Relaxed structures from a DFT study of Fe on Zn's site in MgZnO2 (Pmc21)

They can include metastable forms and reference structures, such as a clean host or a free molecule. Learned potentials proposed many of the starting structures, and made any amorphous part.

A periodic cell (FeMg16O32Zn15, atomic moments summing to 3.8 μB), relaxed in r2SCAN with forces of up to 0.12 eV/Å left:
64
Lattice="-6.5291 5.614 5.1527 -6.5291 5.614 -5.1527 -6.5291 -5.614 5.1527" pbc="T T T"
Mg -9.795 4.659 -2.568
Mg -6.537 4.661 -2.581
O -8.163 3.751 -1.989
O -4.899 3.759 -1.995
O -9.805 6.531 -1.967
Mg -9.788 0.947 -0.007
Mg -6.527 0.954 -0.006
Mg -3.27 0.955 -0.005
Zn -11.428 3.729 0.01
Zn -8.166 3.748 0
Zn -4.899 3.748 -0.004
Mg -13.056 6.568 0.004
Mg -9.799 6.568 0.005
Zn -11.428 9.363 -0.004
O -11.425 1.834 0.581
O -8.156 1.863 0.576
O -4.898 1.866 0.584
O -13.055 4.693 0.607
O -9.8 4.693 0.607
O -6.532 4.701 0.595
O -11.427 7.48 0.588
O -13.063 10.306 0.601
Mg -9.79 -0.957 2.57
Mg -6.531 -0.955 2.584
Fe -11.425 1.842 2.615
Zn -14.724 1.882 2.564
Zn -8.131 1.882 2.564
Zn -4.898 1.872 2.575
Mg -13.058 4.657 2.579
Mg -9.8 4.655 2.58
Mg -6.529 4.665 2.568
Zn -14.691 7.482 2.576
Zn -11.427 7.484 2.576
O -8.163 -1.864 3.163
O -4.898 -1.867 3.168
O -13.104 0.929 3.168
O -9.752 0.926 3.164
O -6.521 0.917 3.185
O -14.698 3.761 3.161
O -11.43 3.761 3.199
O -8.159 3.76 3.161
O -4.899 3.757 3.156
O -16.324 6.533 3.174
O -13.058 6.531 3.176
O -9.797 6.53 3.176
Mg -6.536 -4.666 5.148
Mg -13.066 0.958 5.147
Mg -9.789 0.958 5.146
Zn -8.16 -1.866 5.151
Zn -14.69 3.744 5.152
Zn -8.165 3.745 5.152
Zn -11.427 3.755 5.182
O -8.169 -3.75 5.728
O -9.794 -0.913 5.746
O -14.695 1.861 5.74
O -11.427 1.856 5.732
O -8.161 1.861 5.739
O -16.32 4.692 5.752
O -13.064 4.701 5.766
O -9.791 4.701 5.766
Mg -9.798 -0.95 7.719
Zn -14.693 1.867 7.73
Zn -11.427 1.866 7.725
O -13.059 0.919 8.329

A periodic cell (FeMg16O32Zn15, charge +2), relaxed in r2SCAN:
64
Lattice="-6.5291 5.614 5.1527 -6.5291 5.614 -5.1527 -6.5291 -5.614 5.1527" pbc="T T T"
Mg -6.507 4.607 -2.593
O -4.889 3.741 -1.981
O -8.146 3.756 -1.999
O -9.761 6.511 -1.975
Mg -9.755 0.933 -0.006
Mg -6.517 0.957 -0.01
Mg -3.267 0.955 -0.011
Zn -8.151 3.746 -0.014
Zn -4.89 3.732 0.009
Zn -11.421 3.824 -0.024
Mg -13.052 6.56 0.008
Mg -9.787 6.56 0.005
Zn -11.42 9.346 -0.014
O -8.16 1.86 0.591
O -4.891 1.855 0.598
O -13.05 4.674 0.611
O -9.791 4.674 0.612
O -6.527 4.706 0.581
O -11.419 7.468 0.579
O -13.045 10.315 0.608
O -11.421 1.854 0.795
Zn -14.758 1.91 2.542
Zn -8.074 1.914 2.543
Mg -9.803 -1.005 2.558
Mg -6.529 -0.97 2.559
Mg -3.255 -0.973 2.562
Fe -11.42 1.856 2.576
Zn -4.89 1.858 2.581
Mg -9.751 4.649 2.567
Mg -13.091 4.652 2.567
Mg -6.512 4.657 2.567
Zn -14.681 7.476 2.574
Zn -11.423 7.474 2.564
O -12.879 1.009 3.112
O -9.958 1.013 3.115
O -11.422 3.547 3.103
O -8.165 -1.855 3.155
O -4.893 -1.881 3.175
O -6.546 0.897 3.18
O -14.691 3.74 3.168
O -8.148 3.743 3.17
O -4.889 3.74 3.154
O -16.33 6.54 3.19
O -13.046 6.505 3.171
O -9.798 6.503 3.17
Mg -6.555 -4.683 5.142
Zn -8.162 -1.869 5.141
Mg -13.051 0.96 5.195
Mg -9.792 0.961 5.194
Zn -14.7 3.738 5.159
Zn -11.42 3.744 5.234
Zn -8.141 3.737 5.162
O -8.151 -3.757 5.741
O -9.785 -0.908 5.734
O -14.681 1.853 5.731
O -11.422 1.862 5.722
O -8.161 1.852 5.729
O -13.046 4.684 5.725
O -9.795 4.683 5.728
O -16.324 4.701 5.761
Mg -9.796 -0.953 7.72
Zn -14.696 1.865 7.729
Zn -11.422 1.859 7.718
O -13.045 0.925 8.337

A periodic cell (FeMg16O32Zn15, charge +2, atomic moments summing to 1.9 μB), relaxed in r2SCAN with forces of up to 0.15 eV/Å left:
64
Lattice="-6.5291 5.614 5.1527 -6.5291 5.614 -5.1527 -6.5291 -5.614 5.1527" pbc="T T T"
Mg -6.518 4.623 -2.586
O -4.904 3.747 -1.978
O -8.157 3.768 -1.994
O -9.77 6.52 -1.966
Mg -9.764 0.934 0.013
Mg -6.519 0.963 -0.006
Mg -3.268 0.964 -0.008
Zn -8.162 3.746 -0.008
Zn -4.901 3.735 0.01
Zn -11.428 3.839 -0.025
Mg -13.056 6.572 0.01
Mg -9.793 6.567 0.014
Zn -11.436 9.35 -0.014
O -8.163 1.861 0.596
O -4.894 1.86 0.602
O -13.062 4.681 0.603
O -9.8 4.679 0.623
O -6.537 4.71 0.58
O -11.425 7.476 0.585
O -13.058 10.321 0.615
O -11.422 1.862 0.829
Zn -14.771 1.926 2.546
Zn -8.073 1.908 2.549
Mg -9.799 -1.041 2.55
Mg -6.534 -0.966 2.565
Mg -3.262 -0.96 2.562
Fe -11.388 1.871 2.615
Zn -4.893 1.865 2.585
Mg -13.125 4.686 2.559
Mg -9.779 4.67 2.582
Mg -6.536 4.664 2.568
Zn -14.695 7.487 2.58
Zn -11.434 7.477 2.571
O -9.899 0.928 3.086
O -12.906 1.045 3.108
O -11.493 3.629 3.103
O -8.158 -1.871 3.156
O -4.896 -1.879 3.174
O -6.54 0.9 3.185
O -8.175 3.744 3.169
O -4.912 3.748 3.155
O -14.713 3.758 3.169
O -16.34 6.549 3.206
O -13.065 6.529 3.177
O -9.801 6.524 3.175
Mg -6.559 -4.679 5.148
Zn -8.173 -1.866 5.139
Mg -9.777 0.947 5.18
Mg -13.05 0.963 5.192
Zn -14.705 3.742 5.156
Zn -8.151 3.743 5.162
Zn -11.425 3.757 5.219
O -8.153 -3.75 5.744
O -9.794 -0.911 5.742
O -14.678 1.857 5.726
O -11.41 1.864 5.699
O -8.166 1.86 5.734
O -13.052 4.688 5.731
O -9.804 4.692 5.728
O -16.333 4.694 5.754
Mg -9.819 -0.942 7.726
Zn -14.693 1.86 7.725
Zn -11.422 1.863 7.708
O -13.041 0.93 8.341

A periodic cell (FeMg16O32Zn15, charge +2, atomic moments summing to 3.8 μB), relaxed in r2SCAN:
64
Lattice="-6.5291 5.614 5.1527 -6.5291 5.614 -5.1527 -6.5291 -5.614 5.1527" pbc="T T T"
Mg -6.529 4.638 -2.58
O -4.899 3.749 -1.987
O -8.161 3.752 -1.989
O -9.785 6.528 -1.976
Mg -9.78 0.949 -0.012
Mg -6.527 0.966 0.002
Mg -3.269 0.964 0.001
Zn -8.166 3.747 -0.003
Zn -4.899 3.745 0
Zn -11.429 3.77 -0.014
Mg -13.058 6.571 0.003
Mg -9.797 6.57 0.003
Zn -11.428 9.356 -0.004
O -8.169 1.866 0.593
O -4.898 1.872 0.595
O -13.055 4.687 0.607
O -9.803 4.685 0.606
O -6.535 4.696 0.591
O -11.427 7.481 0.589
O -13.059 10.311 0.602
O -11.428 1.86 0.675
Mg -9.798 -0.977 2.572
Mg -6.531 -0.961 2.571
Mg -3.265 -0.962 2.571
Zn -14.731 1.893 2.562
Fe -11.428 1.866 2.584
Zn -8.124 1.891 2.563
Zn -4.897 1.869 2.577
Mg -13.076 4.665 2.578
Mg -9.779 4.664 2.577
Mg -6.527 4.653 2.573
Zn -14.687 7.484 2.577
Zn -11.427 7.484 2.573
O -11.428 3.677 3.14
O -8.164 -1.862 3.164
O -4.898 -1.877 3.169
O -6.538 0.915 3.176
O -12.99 0.963 3.154
O -9.865 0.962 3.153
O -14.691 3.748 3.169
O -8.163 3.746 3.168
O -4.898 3.745 3.166
O -16.329 6.538 3.172
O -13.055 6.533 3.178
O -9.799 6.532 3.177
Mg -6.547 -4.665 5.141
Zn -8.161 -1.867 5.149
Mg -13.065 0.959 5.181
Mg -9.791 0.959 5.18
Zn -14.695 3.743 5.155
Zn -8.159 3.742 5.154
Zn -11.428 3.751 5.188
O -8.158 -3.747 5.745
O -9.792 -0.917 5.743
O -14.694 1.865 5.74
O -11.428 1.868 5.726
O -8.162 1.865 5.74
O -13.055 4.692 5.74
O -9.8 4.691 5.74
O -16.325 4.698 5.755
Mg -9.799 -0.961 7.725
Zn -14.696 1.87 7.73
Zn -11.427 1.865 7.717
O -13.054 0.923 8.326

A periodic cell (FeMg16O32Zn15, charge +4, atomic moments summing to 1.9 μB), relaxed in r2SCAN with forces of up to 0.15 eV/Å left:
64
Lattice="-6.5291 5.614 5.1527 -6.5291 5.614 -5.1527 -6.5291 -5.614 5.1527" pbc="T T T"
Mg -6.513 4.586 -2.605
O -4.899 3.734 -1.973
O -8.152 3.752 -1.994
O -9.779 6.51 -1.965
Zn -11.429 3.897 -0.065
Mg -9.741 0.935 -0.001
Mg -6.516 0.965 -0.006
Mg -3.282 0.965 -0.007
Zn -8.155 3.75 -0.017
Zn -4.9 3.735 0.011
Mg -13.06 6.575 0.01
Mg -9.794 6.574 0.01
Zn -11.429 9.344 -0.024
O -8.16 1.87 0.592
O -4.899 1.87 0.603
O -13.059 4.675 0.614
O -9.797 4.673 0.614
O -6.534 4.709 0.576
O -11.426 7.483 0.597
O -13.051 10.311 0.599
O -11.433 1.876 0.84
Mg -9.816 -1.023 2.549
Zn -14.842 1.945 2.523
Zn -8.013 1.946 2.525
Mg -6.546 -0.96 2.557
Mg -3.251 -0.961 2.558
Fe -11.427 1.869 2.578
Zn -4.897 1.861 2.583
Mg -13.124 4.656 2.569
Mg -9.727 4.657 2.568
Mg -6.513 4.663 2.569
Zn -14.681 7.482 2.585
Zn -11.427 7.474 2.568
O -12.848 1.026 3.102
O -10.009 1.033 3.106
O -11.423 3.514 3.073
O -8.175 -1.859 3.157
O -4.899 -1.878 3.159
O -6.544 0.897 3.187
O -14.709 3.745 3.179
O -8.144 3.746 3.178
O -4.898 3.741 3.158
O -16.332 6.55 3.189
O -13.046 6.512 3.169
O -9.806 6.514 3.168
Zn -8.172 -1.862 5.134
Mg -6.588 -4.681 5.15
Mg -13.06 0.973 5.226
Mg -9.794 0.976 5.23
Zn -14.71 3.73 5.16
Zn -8.146 3.73 5.159
Zn -11.426 3.744 5.295
O -8.168 -3.742 5.743
O -9.794 -0.904 5.728
O -11.428 1.873 5.739
O -13.055 4.681 5.712
O -9.8 4.682 5.713
O -14.69 1.864 5.75
O -8.164 1.865 5.752
O -16.336 4.699 5.752
Mg -9.812 -0.952 7.722
Zn -14.701 1.87 7.737
Zn -11.427 1.863 7.733
O -13.051 0.937 8.341

A periodic cell (FeMg16O32Zn15, charge +4, atomic moments summing to 3.8 μB), relaxed in r2SCAN with forces of up to 0.30 eV/Å left:
64
Lattice="-6.5291 5.614 5.1527 -6.5291 5.614 -5.1527 -6.5291 -5.614 5.1527" pbc="T T T"
Mg -6.532 4.643 -2.58
O -8.159 3.742 -1.981
O -4.899 3.741 -1.981
O -9.785 6.539 -1.983
Mg -9.794 0.958 -0.008
Mg -6.533 0.964 0.007
Mg -3.264 0.963 0.006
Zn -8.164 3.744 -0.008
Zn -4.899 3.741 -0.005
Zn -11.429 3.778 -0.014
Mg -13.065 6.572 0.01
Mg -9.79 6.572 0.009
Zn -11.427 9.354 -0.012
O -8.172 1.872 0.596
O -4.898 1.876 0.606
O -13.061 4.679 0.599
O -9.796 4.679 0.598
O -6.531 4.685 0.581
O -11.427 7.491 0.598
O -13.053 10.302 0.59
O -11.429 1.868 0.67
Mg -9.795 -0.97 2.573
Mg -6.532 -0.966 2.576
Mg -3.264 -0.967 2.576
Zn -14.731 1.896 2.552
Fe -11.428 1.867 2.576
Zn -8.124 1.896 2.553
Zn -4.898 1.863 2.575
Mg -6.531 4.649 2.574
Mg -13.066 4.653 2.58
Mg -9.788 4.653 2.58
Zn -14.687 7.488 2.576
Zn -11.427 7.491 2.566
O -12.987 0.966 3.147
O -9.867 0.967 3.148
O -8.168 -1.871 3.171
O -4.899 -1.882 3.176
O -6.539 0.926 3.171
O -14.689 3.738 3.176
O -11.427 3.674 3.155
O -8.165 3.739 3.177
O -4.899 3.729 3.168
O -16.324 6.544 3.164
O -13.05 6.542 3.168
O -9.804 6.543 3.166
Mg -6.533 -4.658 5.143
Zn -8.163 -1.87 5.144
Mg -13.061 0.962 5.174
Mg -9.794 0.962 5.175
Zn -14.696 3.745 5.154
Zn -11.427 3.743 5.197
Zn -8.16 3.744 5.155
O -8.153 -3.743 5.748
O -9.796 -0.93 5.736
O -16.333 4.689 5.743
O -13.059 4.686 5.739
O -9.797 4.686 5.739
O -14.689 1.879 5.752
O -11.428 1.871 5.752
O -8.166 1.878 5.753
Mg -9.795 -0.965 7.728
Zn -14.697 1.874 7.727
Zn -11.427 1.869 7.727
O -13.059 0.93 8.315

A periodic cell (FeMg16O32Zn15, charge -2, atomic moments summing to 2.5 μB), relaxed in r2SCAN with forces of up to 0.21 eV/Å left:
64
Lattice="-6.5291 5.614 5.1527 -6.5291 5.614 -5.1527 -6.5291 -5.614 5.1527" pbc="T T T"
Mg -6.525 4.688 -2.573
O -4.915 3.726 -2.001
O -8.168 3.771 -2
O -9.801 6.538 -1.98
Mg -6.525 0.932 -0.009
Mg -3.271 0.947 -0.018
Mg -9.807 0.966 0.025
Zn -11.435 3.74 0.041
Zn -8.165 3.75 -0.006
Zn -4.898 3.746 -0.006
Mg -9.795 6.577 -0.013
Zn -11.44 9.36 -0.009
Mg -13.051 0.965 0.066
O -11.425 1.875 0.528
O -8.145 1.857 0.56
O -4.901 1.853 0.568
O -13.094 4.724 0.563
O -9.786 4.718 0.59
O -6.531 4.713 0.589
O -11.438 7.467 0.563
O -13.069 10.302 0.612
Mg -9.79 -1.062 2.539
Mg -13.142 4.695 2.524
Mg -6.533 -0.956 2.575
Mg -3.277 -0.944 2.572
Zn -14.672 1.865 2.572
Zn -8.206 1.896 2.553
Zn -4.905 1.865 2.562
Mg -9.812 4.631 2.559
Mg -6.524 4.679 2.561
Zn -14.71 7.499 2.58
Zn -11.446 7.453 2.56
Fe -11.055 2.012 2.867
O -8.145 -1.911 3.141
O -13.055 0.937 3.149
O -6.554 0.928 3.148
O -11.526 3.892 3.13
O -4.9 -1.833 3.18
O -9.682 0.732 3.214
O -14.726 3.756 3.155
O -8.141 3.78 3.151
O -4.913 3.753 3.152
O -16.317 6.527 3.201
O -13.091 6.54 3.177
O -9.802 6.51 3.165
Zn -8.186 -1.87 5.132
Mg -13.041 0.968 5.107
Mg -6.549 0.97 5.114
Zn -14.677 3.742 5.142
Zn -11.408 3.691 5.119
Zn -8.173 3.751 5.139
Mg -9.81 0.969 5.179
O -8.186 -3.751 5.73
O -14.684 1.852 5.724
O -8.165 1.871 5.742
O -16.32 4.686 5.734
O -9.803 -0.913 5.775
O -11.452 1.835 5.849
O -13.044 4.682 5.757
O -9.804 4.699 5.755
Mg -9.817 -0.947 7.74
Zn -14.679 1.818 7.719
Zn -11.447 1.875 7.824
O -13.073 0.896 8.388

A periodic cell (FeMg16O32Zn15, charge -2, atomic moments summing to 3.8 μB), relaxed in r2SCAN with forces of up to 0.12 eV/Å left:
64
Lattice="-6.5291 5.614 5.1527 -6.5291 5.614 -5.1527 -6.5291 -5.614 5.1527" pbc="T T T"
Mg -6.538 4.638 -2.58
O -8.172 3.748 -1.993
O -4.9 3.75 -1.993
O -9.793 6.524 -1.968
Mg -13.049 0.964 0.012
Mg -9.8 0.963 0.001
Mg -6.532 0.957 -0.001
Mg -3.263 0.96 0
Zn -8.163 3.748 0.001
Zn -4.9 3.748 0.002
Zn -11.426 3.771 -0.015
Mg -9.794 6.579 -0.002
Zn -11.428 9.365 -0.002
O -11.422 1.892 0.573
O -8.164 1.86 0.583
O -4.898 1.859 0.579
O -13.064 4.713 0.599
O -9.792 4.715 0.603
O -6.532 4.703 0.615
O -11.427 7.478 0.581
O -13.059 10.322 0.608
Mg -9.789 -0.988 2.566
Mg -6.531 -0.955 2.573
Mg -3.267 -0.953 2.571
Zn -14.681 1.855 2.581
Fe -11.397 1.893 2.622
Zn -8.171 1.852 2.577
Zn -4.898 1.861 2.574
Mg -13.083 4.677 2.564
Mg -9.785 4.676 2.568
Mg -6.535 4.655 2.582
Zn -14.7 7.476 2.576
Zn -11.429 7.477 2.575
O -4.898 -1.862 3.145
O -11.438 3.801 3.135
O -8.155 -1.869 3.159
O -13.063 0.877 3.197
O -9.786 0.86 3.201
O -6.533 0.909 3.183
O -14.694 3.747 3.157
O -8.17 3.744 3.156
O -4.904 3.748 3.158
O -16.329 6.519 3.185
O -13.065 6.531 3.185
O -9.794 6.532 3.187
Mg -6.53 0.964 5.148
Zn -11.43 3.755 5.141
Zn -8.165 -1.867 5.152
Mg -9.788 0.945 5.168
Mg -13.065 0.952 5.158
Zn -14.691 3.752 5.15
Zn -8.162 3.753 5.151
O -8.159 -3.753 5.739
O -14.691 1.865 5.737
O -11.426 1.861 5.718
O -8.162 1.864 5.733
O -9.795 -0.917 5.769
O -16.325 4.709 5.755
O -13.058 4.707 5.759
O -9.798 4.706 5.755
Mg -9.8 -0.962 7.734
Zn -14.685 1.86 7.731
Zn -11.428 1.862 7.721
O -13.055 0.907 8.344

A periodic cell (FeMg16O32Zn15, charge -1, atomic moments summing to 1.4 μB), relaxed in r2SCAN with forces of up to 0.18 eV/Å left:
64
Lattice="-6.5291 5.614 5.1527 -6.5291 5.614 -5.1527 -6.5291 -5.614 5.1527" pbc="T T T"
Mg -6.539 4.635 -2.591
O -8.172 3.746 -2.002
O -4.897 3.755 -1.998
O -9.806 6.523 -1.979
Mg -13.055 0.963 0.011
Mg -9.791 0.956 0.002
Mg -6.531 0.955 -0.014
Mg -3.268 0.957 -0.014
Zn -11.429 3.749 0.002
Zn -8.162 3.751 -0.011
Zn -4.898 3.751 -0.004
Mg -9.8 6.574 -0.011
Zn -11.429 9.363 -0.011
O -11.416 1.866 0.616
O -8.158 1.866 0.571
O -4.9 1.862 0.57
O -13.064 4.706 0.593
O -9.793 4.705 0.589
O -6.532 4.703 0.603
O -11.43 7.479 0.576
O -13.061 10.316 0.595
Mg -9.792 -0.956 2.565
Mg -6.53 -0.957 2.572
Mg -3.274 -0.96 2.57
Fe -11.464 1.838 2.602
Zn -14.715 1.871 2.563
Zn -8.149 1.87 2.562
Zn -4.9 1.866 2.562
Mg -13.062 4.659 2.561
Mg -9.788 4.666 2.557
Mg -6.529 4.666 2.575
Zn -14.695 7.476 2.571
Zn -11.427 7.481 2.569
O -11.42 3.779 3.143
O -8.163 -1.861 3.152
O -4.902 -1.873 3.158
O -13.116 0.882 3.174
O -9.768 0.913 3.167
O -6.525 0.913 3.173
O -14.693 3.754 3.154
O -8.161 3.756 3.151
O -4.9 3.751 3.15
O -16.334 6.532 3.181
O -13.06 6.528 3.17
O -9.791 6.532 3.17
Zn -8.165 -1.863 5.143
Mg -13.076 0.951 5.143
Mg -9.784 0.95 5.138
Mg -6.532 0.96 5.142
Zn -14.691 3.751 5.146
Zn -11.429 3.762 5.131
Zn -8.165 3.751 5.144
O -8.168 -3.75 5.726
O -14.697 1.865 5.731
O -11.429 1.86 5.693
O -8.163 1.865 5.73
O -16.326 4.7 5.748
O -9.795 -0.91 5.757
O -13.059 4.703 5.754
O -9.797 4.703 5.752
Mg -9.797 -0.953 7.728
Zn -14.686 1.868 7.725
Zn -11.429 1.864 7.699
O -13.051 0.92 8.341

A periodic cell (FeMg16O32Zn15, charge -1, atomic moments summing to 4.3 μB), relaxed in r2SCAN with forces of up to 0.15 eV/Å left:
64
Lattice="-6.5291 5.614 5.1527 -6.5291 5.614 -5.1527 -6.5291 -5.614 5.1527" pbc="T T T"
Mg -9.799 4.656 -2.571
Mg -6.535 4.662 -2.579
O -8.164 3.753 -1.993
O -4.898 3.762 -1.996
O -9.805 6.525 -1.968
Mg -9.79 0.948 -0.012
Mg -6.527 0.957 -0.003
Mg -3.27 0.957 -0.003
Zn -11.427 3.726 0.017
Zn -8.166 3.75 -0.001
Zn -4.899 3.752 -0.004
Mg -13.056 6.567 0
Mg -9.799 6.567 0
Zn -11.427 9.363 -0.001
O -11.429 1.828 0.583
O -8.161 1.862 0.573
O -4.898 1.867 0.582
O -13.055 4.698 0.609
O -9.8 4.699 0.609
O -6.533 4.705 0.599
O -11.427 7.478 0.585
O -13.063 10.312 0.605
Mg -6.529 -0.957 2.583
Mg -9.791 -0.949 2.575
Fe -11.426 1.835 2.615
Zn -14.726 1.881 2.563
Zn -8.126 1.881 2.563
Zn -4.897 1.871 2.573
Mg -13.052 4.656 2.579
Mg -9.803 4.66 2.578
Mg -6.53 4.659 2.569
Zn -14.688 7.481 2.575
Zn -11.429 7.485 2.577
O -8.163 -1.861 3.16
O -4.899 -1.868 3.172
O -13.106 0.927 3.17
O -9.749 0.93 3.172
O -6.518 0.911 3.184
O -14.694 3.762 3.159
O -11.426 3.756 3.195
O -8.164 3.761 3.159
O -4.9 3.756 3.159
O -16.322 6.526 3.173
O -13.058 6.525 3.181
O -9.797 6.529 3.18
Mg -6.538 -4.666 5.142
Mg -13.064 0.957 5.147
Mg -9.789 0.955 5.149
Zn -8.16 -1.863 5.152
Zn -14.69 3.748 5.151
Zn -8.165 3.747 5.152
Zn -11.427 3.754 5.18
O -8.166 -3.751 5.725
O -14.695 1.861 5.733
O -11.426 1.857 5.732
O -8.159 1.861 5.734
O -9.794 -0.91 5.754
O -16.321 4.699 5.758
O -13.063 4.705 5.767
O -9.791 4.706 5.766
Mg -9.799 -0.956 7.722
Zn -14.696 1.868 7.726
Zn -11.427 1.864 7.728
O -13.063 0.913 8.326

A periodic cell (FeMg16O32Zn15, charge +1, atomic moments summing to 4.8 μB), relaxed in r2SCAN:
64
Lattice="-6.5291 5.614 5.1527 -6.5291 5.614 -5.1527 -6.5291 -5.614 5.1527" pbc="T T T"
Mg -6.53 4.639 -2.582
O -8.162 3.756 -1.991
O -4.899 3.761 -1.984
O -9.785 6.517 -1.97
Mg -9.785 0.951 -0.017
Mg -6.531 0.965 0.001
Mg -3.268 0.966 0
Zn -8.165 3.746 -0.002
Zn -4.898 3.742 0.007
Zn -11.428 3.777 -0.018
Mg -13.056 6.569 0.006
Mg -9.798 6.569 0.005
Zn -11.427 9.356 -0.003
O -8.173 1.859 0.593
O -4.899 1.861 0.597
O -13.053 4.69 0.612
O -9.802 4.69 0.611
O -6.535 4.702 0.593
O -11.427 7.476 0.588
O -13.055 10.323 0.607
O -11.43 1.862 0.675
Mg -9.797 -0.974 2.574
Mg -6.531 -0.964 2.566
Mg -3.266 -0.964 2.567
Zn -14.727 1.884 2.567
Fe -11.428 1.866 2.584
Zn -8.129 1.884 2.568
Zn -4.899 1.863 2.584
Mg -13.074 4.668 2.578
Mg -9.779 4.669 2.578
Mg -6.528 4.653 2.571
Zn -14.687 7.482 2.576
Zn -11.427 7.489 2.576
O -11.426 3.68 3.137
O -8.163 -1.856 3.161
O -4.899 -1.875 3.162
O -6.54 0.903 3.183
O -12.996 0.955 3.153
O -9.859 0.958 3.156
O -14.688 3.749 3.167
O -4.898 3.749 3.162
O -8.165 3.75 3.166
O -16.33 6.532 3.173
O -13.054 6.528 3.182
O -9.798 6.529 3.181
Mg -6.543 -4.664 5.137
Zn -8.162 -1.867 5.15
Mg -13.067 0.956 5.173
Mg -9.787 0.957 5.175
Zn -14.704 3.749 5.158
Zn -8.153 3.748 5.157
Zn -11.427 3.755 5.186
O -8.154 -3.754 5.744
O -9.791 -0.911 5.748
O -14.694 1.862 5.733
O -11.428 1.862 5.713
O -8.16 1.862 5.735
O -13.056 4.698 5.74
O -9.798 4.699 5.741
O -16.33 4.711 5.763
Mg -9.797 -0.961 7.725
Zn -14.697 1.87 7.727
Zn -11.429 1.86 7.71
O -13.055 0.917 8.326

A periodic cell (FeMg16O32Zn15, charge +3, atomic moments summing to 0.9 μB), relaxed in r2SCAN with forces of up to 0.18 eV/Å left:
64
Lattice="-6.5291 5.614 5.1527 -6.5291 5.614 -5.1527 -6.5291 -5.614 5.1527" pbc="T T T"
Mg -6.507 4.57 -2.612
O -4.892 3.739 -1.972
O -8.147 3.756 -1.997
O -9.767 6.498 -1.964
Zn -11.42 3.875 -0.066
Mg -9.733 0.928 -0.015
Mg -6.51 0.961 -0.019
Mg -3.272 0.96 -0.016
Zn -8.147 3.747 -0.018
Zn -4.89 3.727 0.017
Mg -13.051 6.561 0.019
Mg -9.79 6.562 0.016
Zn -11.416 9.34 -0.024
O -8.155 1.86 0.599
O -4.891 1.853 0.607
O -13.044 4.663 0.615
O -9.796 4.664 0.615
O -6.528 4.706 0.58
O -11.42 7.47 0.583
O -13.039 10.316 0.601
O -11.421 1.866 0.843
Mg -9.806 -1.041 2.545
Mg -6.536 -0.973 2.548
Zn -14.819 1.926 2.534
Zn -8.01 1.929 2.531
Mg -3.247 -0.974 2.551
Fe -11.421 1.862 2.581
Zn -4.888 1.853 2.585
Mg -13.121 4.667 2.565
Mg -9.72 4.665 2.564
Mg -6.505 4.662 2.567
Zn -14.683 7.48 2.576
Zn -11.423 7.472 2.562
O -12.831 1.012 3.112
O -10.012 1.014 3.111
O -11.423 3.513 3.067
O -8.164 -1.858 3.155
O -4.892 -1.879 3.155
O -6.539 0.884 3.19
O -14.699 3.733 3.171
O -8.141 3.734 3.171
O -4.889 3.734 3.15
O -16.331 6.543 3.187
O -13.048 6.511 3.166
O -9.799 6.508 3.168
Mg -6.578 -4.688 5.139
Zn -8.164 -1.868 5.136
Mg -13.054 0.964 5.233
Mg -9.789 0.963 5.232
Zn -14.709 3.735 5.16
Zn -8.132 3.731 5.161
Zn -11.419 3.756 5.281
O -9.783 -0.908 5.73
O -14.685 1.856 5.734
O -11.421 1.873 5.717
O -8.158 1.854 5.733
O -13.049 4.684 5.709
O -9.79 4.682 5.712
O -8.156 -3.755 5.752
O -16.328 4.706 5.757
Mg -9.803 -0.951 7.717
Zn -14.696 1.866 7.729
Zn -11.424 1.857 7.72
O -13.045 0.929 8.34

A periodic cell (FeMg16O32Zn15, charge +3, atomic moments summing to 4.8 μB), relaxed in r2SCAN with forces of up to 0.18 eV/Å left:
64
Lattice="-6.5291 5.614 5.1527 -6.5291 5.614 -5.1527 -6.5291 -5.614 5.1527" pbc="T T T"
Mg -6.515 4.625 -2.582
O -8.151 3.741 -1.992
O -4.889 3.732 -1.983
O -9.776 6.523 -1.983
Mg -9.767 0.943 -0.012
Mg -6.515 0.96 0
Mg -3.257 0.96 0.002
Zn -8.157 3.744 -0.008
Zn -4.891 3.737 0.001
Zn -11.413 3.771 -0.02
Mg -13.055 6.562 0.002
Mg -9.791 6.566 0.002
Zn -11.424 9.349 -0.006
O -8.156 1.865 0.587
O -4.885 1.867 0.597
O -13.043 4.674 0.601
O -9.791 4.679 0.602
O -6.526 4.69 0.584
O -11.425 7.478 0.591
O -13.053 10.304 0.598
O -11.411 1.861 0.686
Zn -8.105 1.896 2.549
Mg -9.793 -0.992 2.568
Mg -6.525 -0.97 2.57
Mg -3.256 -0.972 2.566
Zn -14.727 1.89 2.557
Fe -11.415 1.856 2.581
Zn -4.891 1.866 2.575
Mg -6.524 4.646 2.57
Mg -13.073 4.652 2.573
Mg -9.775 4.657 2.575
Zn -14.683 7.478 2.572
Zn -11.423 7.477 2.569
O -9.872 0.958 3.141
O -11.426 3.654 3.136
O -8.159 -1.871 3.166
O -4.889 -1.887 3.169
O -6.535 0.911 3.171
O -12.962 0.964 3.15
O -14.688 3.736 3.17
O -8.162 3.738 3.17
O -4.898 3.735 3.168
O -16.323 6.534 3.167
O -13.049 6.526 3.168
O -9.793 6.531 3.172
Mg -6.535 -4.67 5.138
Zn -8.153 -1.872 5.149
Mg -13.057 0.957 5.184
Mg -9.79 0.951 5.185
Zn -14.692 3.739 5.154
Zn -11.425 3.747 5.193
Zn -8.154 3.735 5.154
O -8.143 -3.753 5.745
O -9.785 -0.928 5.74
O -14.688 1.865 5.742
O -11.422 1.869 5.729
O -8.16 1.86 5.739
O -16.323 4.688 5.75
O -13.051 4.684 5.737
O -9.795 4.681 5.731
Mg -9.797 -0.972 7.726
Zn -14.692 1.869 7.726
Zn -11.42 1.862 7.714
O -13.048 0.924 8.318
